Calculated properties

According to ωB97X-D3(BJ), gaseous SiF3(OtBu) (name: (tert-butoxy)trifluorosilane) has a zero-point vibrational energy (ZPVE) of 3.736 eV. According to ωB97X-D3(BJ), gaseous SnF(OH)2⁻ (singlet, anion of: fluorodihydroxotin) has a zero-point vibrational energy (ZPVE) of 0.737 eV, a harmonic wavenumber of the lowest-frequency vibration of 122 1/cm and a highest harmonic frequency ω_max of 3865 1/cm. At the ωB97X-D3(BJ) level, gaseous RuMeCl2 (name: dichloro(methyl)ruthenium) shows a zero-point vibrational energy (ZPVE) of 1.046 eV, a harmonic wavenumber of the lowest-frequency vibration of 60 1/cm and a highest harmonic frequency ω_max of 3185 1/cm. According to ωB97X-D3(BJ), gaseous RuH2(PF3)3 (name: dihydridotris(trifluorophosphine)ruthenium) has a zero-point vibrational energy (ZPVE) of 1.327 eV. At the ωB97X-D3(BJ) level, gaseous CF3OCH3 (name: methyl trifluoromethyl ether) shows a zero-point vibrational energy (ZPVE) of 1.571 eV. At the ωB97X-D3(BJ) level, gaseous BH2(SiH3)⁻ (doublet, anion of: (silyl)borane) shows a zero-point vibrational energy (ZPVE) of 1.119 eV, a harmonic wavenumber of the lowest-frequency vibration of 92 1/cm and a highest harmonic frequency ω_max of 2523 1/cm. At the ωB97X-D3(BJ) level, gaseous AsMe2(NHMe) (name: dimethyl(methylamino)arsine) shows a zero-point vibrational energy (ZPVE) of 3.521 eV. At the ωB97X-D3(BJ) level, gaseous Cu(OH)⁺ (doublet, cation of: hydroxocopper) shows a zero-point vibrational energy (ZPVE) of 0.293 eV. According to ωB97X-D3(BJ), gaseous BHF (name: fluorohydridoboron) has a zero-point vibrational energy (ZPVE) of 0.302 eV. At the ωB97X-D3(BJ) level, gaseous InH3(PH3) (name: trihydrido(phosphine)indium) shows a zero-point vibrational energy (ZPVE) of 1.220 eV, a harmonic wavenumber of the lowest-frequency vibration of 96 1/cm and a highest harmonic frequency ω_max of 2519 1/cm. According to ωB97X-D3(BJ), gaseous SiCl3(O2CH) (name: trichloro(formato)silane) has a zero-point vibrational energy (ZPVE) of 0.828 eV, a harmonic wavenumber of the lowest-frequency vibration of 76 1/cm and a highest harmonic frequency ω_max of 3098 1/cm. According to ωB97X-D3(BJ), gaseous NF2⁻ (singlet, anion of: nitrogen difluoride) has a zero-point vibrational energy (ZPVE) of 0.125 eV. According to ωB97X-D3(BJ), gaseous TaH⁻ (quartet, anion of: tantalum monohydride) has a zero-point vibrational energy (ZPVE) of 0.089 eV and a harmonic wavenumber (ω_e) of 1430 1/cm. At the ωB97X-D3(BJ) level, gaseous In(NEtMe)3⁻ (doublet, anion of: tris(ethylmethylamido)indium) shows a zero-point vibrational energy (ZPVE) of 8.912 eV. At the ωB97X-D3(BJ) level, gaseous CHClBrI⁻ (doublet, in loosely held pieces, anion of: bromochloroiodomethane) shows a zero-point vibrational energy (ZPVE) of 0.427 eV, a harmonic wavenumber of the lowest-frequency vibration of 24 1/cm and a highest harmonic frequency ω_max of 3069 1/cm. According to ωB97X-D3(BJ), gaseous AlCl(NMe2)2 (name: chlorobis(dimethylamido)aluminium) has a zero-point vibrational energy (ZPVE) of 4.568 eV.